DFT results

At the r2SCAN meta-GGA level, PdY2Ge2 (P4/mbm, #127) shows a volume of 20.6 Å³/atom.